{"compound": "4H-SiC", "space_group": "P6₃mc, No. 186", "system": "Ti–F defect pair (Ti_{Si}–Fᵢ), 4H polytype, charge 0, spin 1/2, on the quasi-cubic site of Si, about Cs symmetry, nucleus: C with 4 Si at 1.86 to 1.89 Å, 3.86 Å from the atom with the most spin, mean of 2 alike", "method": "r2SCAN on HSE06 geometries", "remark": "this charge is never the stable one; in a test radical the isotropic part was over 25% off the all-electron value", "¹³C isotropic hyperfine parameter a_iso [MHz]": 20.0, "axial component b of the carbon-13 hyperfine tensor (A∥ = a + 2b) [MHz]": 0.79}
{"compound": "C", "space_group": "Fd3̄m, No. 227", "system": "Mg–S defect pair (Mg_{C}–S_{C}), charge +1, spin 1/2, about C3v symmetry, nucleus: C with 3 C at 1.47 to 1.59 Å and 1 Mg at 1.82 Å, with the most spin, mean of 3 alike", "method": "DD-PBE0 on HSE06 geometries", "¹³C isotropic hyperfine parameter a_iso [MHz]": 34.0, "axial component b of the carbon-13 hyperfine tensor (A∥ = a + 2b) [MHz]": 21.9, "Voronoi spin population of the atom [electrons]": 0.177}